Compound; Space group; System; Theory; Result
Ru3PtNi2; Pmma; -; SOGGA; density of states within about 0.4 eV of the Fermi energy 1.477 states/eV per atom
Al4Pd3Ir; R3; substitutional silicon on the aluminum site (next to 6 Al, 2 Ir and 5 Pd), 1 in 16; HSE06; density of states within about 0.4 eV of the Fermi energy 0.294 states/eV per atom
Mn4Co3; R-3; Cd substituting for Mn (next to 6 Co and 2 Mn), 1 in 16; mBEEF; "density of states within about 0.4 eV of the Fermi energy 0.893 states/eV per atom; spin polarization ratio near the Fermi energy 14.70 %; net spin magnetic moment per cell 66.08 μ_B; largest on-site spin moment 3.740 μ_B"
Co3LuB2; P6/mmm; -; optB88-vdW; density of states within about 0.4 eV of the Fermi energy 0.601 states/eV per atom
Ga5ZnO8; I-4m2; neutral vacancy on the gallium sublattice (6-fold site), 28-atom cell; HSE12s; density of states within about 0.4 eV of the Fermi energy 0.253 states/eV per atom
Ag3PdLa4; Pmm2; neutral vacancy on the lanthanum sublattice (next to 6 Ag and 1 Pd), 32-atom cell; r2SCAN+SOC; density of states within about 0.4 eV of the Fermi energy 0.908 states/eV per atom
NiPtCa2N; P4/mmm; substitutional lead on the platinum site, 1 in 6; GGA-PBEsol; density of states within about 0.4 eV of the Fermi energy 0.476 states/eV per atom
CaAuAl4Ge2; R-3m; neutral C interstitial, 32-atom cell; r2SCAN+SOC; density of states within about 0.4 eV of the Fermi energy 0.225 states/eV per atom
Pt3Nb2S6Se4; P3m1; neutral vacancy on the sulfur sublattice (site 3 of 6), 45-atom cell; r2SCAN+D3(BJ); density of states within about 0.4 eV of the Fermi energy 0.352 states/eV per atom
WPt6Zn; P4/mmm; neutral He interstitial, 32-atom cell; r²SCAN; density of states within about 0.4 eV of the Fermi energy 0.506 states/eV per atom
Pt2TaSe5Te; Cm; substitutional sulfur on the tellurium site, 1 in 6; rVV10; density of states within about 0.4 eV of the Fermi energy 0.309 states/eV per atom
CuKF3; Pm-3m; neutral vacancy on the fluorine sublattice, 40-atom cell; MS-PBEl; density of states within about 0.4 eV of the Fermi energy 0.325 states/eV per atom
In2ZnLaMg; I-4m2; -; GGA-PBEsol; density of states within about 0.4 eV of the Fermi energy 0.364 states/eV per atom
CrPd2Au; P4/mmm; neutral Au-on-Pd antisite, 32-atom cell; GGA-PBEsol; "density of states within about 0.4 eV of the Fermi energy 0.859 states/eV per atom; spin polarization ratio near the Fermi energy 78.05 %; net spin magnetic moment per cell 27.04 μ_B; largest on-site spin moment 3.215 μ_B"
Rh5Sc6Ge; Immm; neutral vacancy on the rhodium sublattice (site 1 of 3), 24-atom cell; r²SCAN; density of states within about 0.4 eV of the Fermi energy 0.473 states/eV per atom
MoPtNi2; Pnma; neutral Mo-on-Ni antisite (site 2 of 2), 32-atom cell; GGA-PBEsol; density of states within about 0.4 eV of the Fermi energy 0.806 states/eV per atom